hydroxylated monoclinic HfO2(-111), with 2.3 terminal OH, 2.3 bridging OH and 2.3 H2O per nm², one impact of a neutral 50 eV Ar atom, incident along the normal, aimed at a point 0.1 Å from the highest Hf atom, on a line that passes 1.78 Å from O 1.0 Å below the top and 0.10 Å from Hf 2.1 Å below the top, slab at 0 K / r²SCAN+rVV10 on r²SCAN geometries (remark: not checked against measurements; the pseudopotentials make the closest collision's repulsion too high; one trajectory, not a mean; too near zero to tell its sign) / reaction energy for initial slab + free projectile → relaxed slab + outgoing species at rest 0.09 eV
Mo(110) with 0.5 ML O in threefold hollows, (2×1), one impact of a neutral 25 eV Ar atom, normal incidence (polar angle 0°), impact parameter 0.1 Å to the highest atom (O), 0.10 Å to O 1.1 Å above the top and 1.65 Å to Mo at the top, slab temperature 0 K / DFT (r2SCAN) (remark: not checked against measurements; one trajectory, not a mean) / reaction energy for initial slab + free projectile → relaxed slab + outgoing species at rest 0.44 eV
Si(111) bearing one H on each top Si atom, 5.2 per nm² of these then exchanged for F, one impact of a neutral 50 eV Ar atom, incident along the surface normal, on a trajectory passing 1.28 Å from the F atom 1.6 Å above the top and 1.25 Å from the Si atom 0.1 Å below the top, substrate at 0 K / RPBE on r²SCAN geometries (remark: not checked against measurements; a longer run might end differently; one trajectory, not a mean) / long-term energy change, relaxed Ar-bearing slab and sputtered species at rest, relative to the intact slab plus the free Ar projectile 11.09 eV
β-Si3N4(0001) with 6.0 NH2 and 6.0 NH per nm², after 6.0 exchanges per nm² of NH2 for Cl, one impact of a neutral 25 eV Ar atom, incident along the normal, on a line that passes 0.08 Å from H 0.7 Å above the top and 0.49 Å from N 0.1 Å below the top, slab at 0 K / RPBE on r²SCAN geometries (remark: not checked against measurements; one trajectory, not a mean) / reaction energy for initial slab + free projectile → relaxed slab + outgoing species at rest 1.88 eV
bare a-InGaZnO4 surface, one impact of a neutral 25 eV Ar atom, at normal incidence, lateral offsets 1.57 Å from Ga (1.9 Å down from the top) and 1.76 Å from O (2.2 Å down from the top), surface at 0 K / PBEsol on r²SCAN geometries (remark: not checked against measurements; one trajectory, not a mean; a learned potential made the glass) / long-term energy change, relaxed Ar-bearing slab and sputtered species at rest, relative to the intact slab plus the free Ar projectile 1.83 eV
bare a-Al2O3 surface, one impact of a neutral 15 eV Ar atom, impinging along the normal, 0.1 Å off the middle of the widest gap between top atoms, lateral distances 0.60 Å to O sitting 1.6 Å below the top and 1.78 Å to Al sitting 1.7 Å below the top, 0 K slab / RPBE on r²SCAN geometries (remark: not checked against measurements; one trajectory, not a mean; a learned potential made the glass; too near zero to tell its sign) / reaction energy for initial slab + free projectile → relaxed slab + outgoing species at rest -0.04 eV
GaN(0001) carrying 3 Cl per 4 outermost Ga, one impact of a neutral 25 eV Kr atom, incident along the surface normal, on a trajectory passing 1.42 Å from the Cl atom 1.8 Å above the top and 0.16 Å from the Ga atom 0.1 Å below the top, substrate at 0 K / RPBE on r²SCAN geometries (remark: not checked against measurements; one trajectory, not a mean; too near zero to tell its sign) / reaction energy for initial slab + free projectile → relaxed slab + outgoing species at rest 0.03 eV
amorphous SiO2 with 1.4 free OH groups per nm², one impact of a neutral 25 eV Xe atom, at normal incidence, lateral offsets 0.34 Å from O (0.6 Å down from the top) and 1.46 Å from Si (1.2 Å down from the top), surface at 0 K / PBEsol on r²SCAN geometries (remark: not checked against measurements; a longer run might end differently; one trajectory, not a mean; a learned potential made the glass) / long-term energy change, relaxed Xe-bearing slab and sputtered species at rest, relative to the intact slab plus the free Xe projectile 0.08 eV